* ReB2-type WB2 (P63/mmc): r2SCAN meta-GGA density 11.93 g/cm³, cohesive energy 7.15 eV/atom, states at Fermi level 0.107 per eV per atom; vs measured: WB2 (hexagonal): density 12.75 g/cm³
* ZnGa2GeAs4 (#121): r2SCAN meta-GGA magnetic moment 0.0 μB per atom
* Nb3S4 (P63/m): r²SCAN+rVV10 density 5.01 g/cm³, energy above competing phases -10 meV/atom, cohesive energy 5.97 eV/atom, states at Fermi level 0.46 per eV per atom
* LaBi2O4Cl (#123): r2SCAN meta-GGA formation energy -2.2 eV per atom
* K2CuAl13Te20 (#1): r²SCAN+rVV10 theoretical least direct gap 1.50 eV
* SrMnO3 (Pnma): r²SCAN+rVV10 shear modulus 50 GPa, Young's modulus 127 GPa
* Tl2Ge4O9 (#176): r2SCAN meta-GGA shear modulus 22 GPa, Young's modulus 60 GPa
* Ti3Fe2Co4GaGe2 (#156): r2SCAN meta-GGA volume 12 Å³ per atom
* W6TeBr3Cl7(11-20) slab (#155): r²SCAN+rVV10 surface energy 0.3 J/m²
* KGeTaO5 (P-1), (121) surface: r2SCAN meta-GGA (remark: on (121), next to K, O and Ta) barrier to splitting gaseous H2 in r2SCAN 0.1 eV, barrier to splitting adsorbed H2 in r2SCAN 0.25 eV, transition-state energy for splitting H2 in r2SCAN 0.10 eV
* ThHf2O6 (P21/c): HSE06 hybrid DFT theoretical band gap 5.8 eV
* AuGe7V16O48 (#1): r²SCAN+U formation energy -2.2 eV per atom
* CaSc2O4 (Cmcm): r2SCAN meta-GGA shear modulus 90 GPa, Young's modulus 228 GPa
* AcSCl (#216): DD-r²SCANH with spin-orbit coupling theoretical band gap 5.5 eV
* NaAg3Hg2Ge2S8 (#81): r2SCAN meta-GGA bulk modulus 53 GPa
* Mg2PdF6(100) slab (#136): r2SCAN meta-GGA length of the adsorbed CO's bond 1.156 Å
* half-Heusler ZrPdGe (F-43m): HSE06 hybrid DFT theoretical least direct gap 1.71 eV, theoretical band gap with spin-orbit coupling 0.85 eV
* La6N5F (C2/m), (10-1) surface: RPBE adsorption energy of whole N2 in RPBE -0.25 eV
* WTe4O5F20 (#2): r²SCAN+rVV10 magnetic moment 0.0 μB per atom
* Ag15CuCd8Ge8Se32 (P-4), (201) surface: r2SCAN meta-GGA surface energy 0.4 J/m²
* Nb4B2N3 (P-6m2): a learned potential, on a structure that the potential relaxed and DFT didn't volume by a learned potential, on a structure that it relaxed and DFT didn't 10.20 Å³ per atom, formation energy by a learned potential, on a structure that it relaxed and DFT didn't -1.067 eV per atom, energy above rivals by a learned potential, on a structure that it relaxed and DFT didn't 71 meV per atom
* La2InGe2(201) slab (#127): r2SCAN meta-GGA surface energy 0.8 J/m²
* PdTl2In (Cmce): r2SCAN meta-GGA magnetic moment 0.0 μB per atom
* Zr2VAl3 (#194): r2SCAN meta-GGA formation energy -0.5 eV per atom